DFT results

surface-hydroxylated (0001) α-Al<sub>2</sub>O<sub>3</sub> (areal density of bridging OH = 15.3 nm⁻²), C atom (in a molecule with no bond to the surface; bonded to 2 H and 2 C) of intact adsorbed EtCOOH, coverage 0.73 per nm² by r²SCAN ΔSCF on r²SCAN+rVV10 geometries -> C 1s BE (vs. E<sub>vac</sub> of the adsorbate-free surface, one-point calibration to experiment) 290.32 eV
hydroxylated monoclinic HfO2(-111), with 2.3 terminal OH and 2.3 bridging OH per nm², C atom (in C5O5W; bonded to O and W; C-O 1.15 Å, C-W 1.97 Å) of the adsorbed product of the step W(CO)6 → W(CO)5* + CO, coverage 0.76 per nm² by PBEsol ΔSCF on r²SCAN+rVV10 geometries (remark: its lab check passed, but had no case like this; the product may have lower forms) -> C 1s BE (vs. E<sub>vac</sub> of the adsorbate-free surface, one-point calibration to experiment) 291.42 eV
OH/NH-terminated β-Si<sub>3</sub>N<sub>4</sub>(0001) with 6.0 OH nm⁻² and 6.0 NH nm⁻², C atom (bonded to 3 H and In; one of 3 alike) of intact adsorbed InMe3, coverage 0.67 per nm² by r²SCAN ΔSCF on r²SCAN+rVV10 geometries (remark: its lab check passed, but had no case like this; the surface is metastable, as it has a lower form) -> C 1s BE (vs. E<sub>vac</sub> of the adsorbate-free surface, one-point calibration to experiment) 288.75 eV
Ru(0001), with a full layer of H in fcc hollows, C atom (in a molecule with no bond to the surface; bonded to 2 H, C and Al; one of 3 alike) of intact adsorbed AlEt3, coverage 0.99 per nm² by RPBE ΔSCF on r²SCAN+rVV10 geometries (remark: its lab check passed, but had no case like this) -> binding energy of the C 1s photoemission line (zero at the Fermi level, calibrated using one measured line) 282.87 eV